Computed values

ScYO3 in #73, excess electron self-trapped as a small polaron; DFT-r2SCAN; trapping energy 0.47 eV; level below conduction band 1.64 eV; distortion energy 1.17 eV
ZnIn2Te3Se in P1, self-trapped electron; r2SCAN+rVV10 (remark: no self-trapped carrier was found); trapping energy 0.00 eV
LiGeSe2 in #2, hole trapped by its own lattice distortion; DFT-r2SCAN; trapping energy 0.41 eV; level above valence band 1.37 eV; distortion energy 0.96 eV
Mg2GeO4 in #74, excess electron self-trapped as a small polaron; DFT-r2SCAN (remark: no self-trapped carrier was found); trapping energy 0.00 eV
Tl3BSe3 in P21/m, self-trapped hole; r2SCAN+rVV10 (remark: no self-trapped carrier was found); trapping energy 0.00 eV
GaInO3 in #148, excess electron self-trapped as a small polaron; DFT-r2SCAN (remark: no self-trapped carrier was found); trapping energy 0.00 eV
KTP-type KSnO5P, hole trapped by its own lattice distortion; DFT-r2SCAN; trapping energy 1.09 eV; level above valence band 2.51 eV; distortion energy 1.42 eV; hopping barrier 0.47 eV
KNa2O(OH) in I4mm, self-trapped hole; DFT-r2SCAN; trapping energy 0.74 eV; level above valence band 1.63 eV; distortion energy 0.89 eV; hopping barrier 0.05 eV
orthorhombic-II HfO2, hole trapped by its own lattice distortion; DFT-r2SCAN; trapping energy 0.35 eV; level above valence band 1.44 eV; distortion energy 1.09 eV; hopping barrier 0.14 eV
CdSiSb2 in #122, excess electron self-trapped as a small polaron; r2SCAN+rVV10 (remark: no self-trapped carrier was found); trapping energy 0.00 eV
MoS2 in P63/mmc, self-trapped hole; r2SCAN+rVV10 (remark: The perfect crystal gains by a distortion that a defect or a carrier set off in another calculation, so it is probably unstable at 0 K, and these numbers are for the undistorted form; no self-trapped carrier was found); trapping energy 0.00 eV
Sr2CaO3 in P-3m1, self-trapped hole; DFT-r2SCAN; trapping energy 0.35 eV; level above valence band 1.14 eV; distortion energy 0.79 eV; hopping barrier 0.08 eV
Nb2ZrZnO8 in #3, hole trapped by its own lattice distortion; DFT-r2SCAN; trapping energy 0.71 eV; level above valence band 1.86 eV; distortion energy 1.15 eV; hopping barrier 0.41 eV
orthorhombic-I ZrO2 in Pbca, self-trapped hole; DFT-r2SCAN; trapping energy 0.59 eV; level above valence band 1.63 eV; distortion energy 1.04 eV; hopping barrier 0.07 eV
BaHfB2O6 in #167, hole trapped by its own lattice distortion; DFT-r2SCAN; trapping energy 0.73 eV; level above valence band 2.05 eV; distortion energy 1.32 eV
orthorhombic Y2W3O12 in Pbcn, self-trapped electron; DFT-r2SCAN; trapping energy 0.78 eV; level below conduction band 2.16 eV; distortion energy 1.38 eV
C10H12La2O16 in #14, hole trapped by its own lattice distortion; r2SCAN+rVV10; trapping energy 1.24 eV; level above valence band 3.13 eV; distortion energy 1.89 eV
Bi2Si3O9 in #176, excess electron self-trapped as a small polaron; DFT-r2SCAN; trapping energy 0.46 eV; level below conduction band 1.81 eV; distortion energy 1.35 eV
Sn2Ca5As6 in #55, excess electron self-trapped as a small polaron; r2SCAN+rVV10 (remark: no self-trapped carrier was found); trapping energy 0.00 eV
MgSrP3O2N5 in #14, excess electron self-trapped as a small polaron; DFT-r2SCAN; trapping energy 0.66 eV; level below conduction band 3.39 eV; distortion energy 2.73 eV; hopping barrier 0.66 eV
GaY3S6 in #36, excess electron self-trapped as a small polaron; DFT-r2SCAN (remark: no self-trapped carrier was found); trapping energy 0.00 eV
PtN2S2 in #12, hole trapped by its own lattice distortion; r2SCAN+rVV10 (remark: no self-trapped carrier was found); trapping energy 0.00 eV
scheelite-type BaWO4 in I41/a, self-trapped electron; DFT-r2SCAN; trapping energy 1.01 eV; level below conduction band 2.46 eV; distortion energy 1.45 eV; hopping barrier 0.50 eV
tetragonal ZrSrO3 in #140, hole trapped by its own lattice distortion; DFT-r2SCAN (remark: The perfect crystal gains by a distortion that a defect or a carrier set off in another calculation, so it is probably unstable at 0 K, and these numbers are for the undistorted form); trapping energy 0.56 eV; level above valence band 1.63 eV; distortion energy 1.07 eV; hopping barrier 0.07 eV
K2Te3 in #62, hole trapped by its own lattice distortion; r2SCAN+rVV10 (remark: no self-trapped carrier was found); trapping energy 0.00 eV
Mg3TeO6 in R-3, self-trapped electron; DFT-r2SCAN; trapping energy 0.49 eV; level below conduction band 2.05 eV; distortion energy 1.56 eV
6H-TiBaO3, hole trapped by its own lattice distortion; DFT-r2SCAN (remark: The perfect crystal gains by a distortion that a defect or a carrier set off in another calculation, so it is probably unstable at 0 K, and these numbers are for the undistorted form); trapping energy 0.63 eV; level above valence band 1.86 eV; distortion energy 1.23 eV
SnHgAg2Te2S2 in #5, excess electron self-trapped as a small polaron; r2SCAN+rVV10 (remark: no self-trapped carrier was found); trapping energy 0.00 eV
anti-Ruddlesden-Popper Ca4Sb2O in #139, excess electron self-trapped as a small polaron; r2SCAN+rVV10 (remark: no self-trapped carrier was found); trapping energy 0.00 eV
C2H5NaO6P2Zn in #14, excess electron self-trapped as a small polaron; r2SCAN+rVV10; trapping energy 0.53 eV; level below conduction band 2.50 eV; distortion energy 1.97 eV
Ruddlesden-Popper TiSr2O4 in #139, excess electron self-trapped as a small polaron; DFT-r2SCAN (remark: no self-trapped carrier was found); trapping energy 0.00 eV
GaIn2F5 in #15, excess electron self-trapped as a small polaron; r2SCAN+rVV10; trapping energy 0.45 eV; level below conduction band 1.28 eV; distortion energy 0.83 eV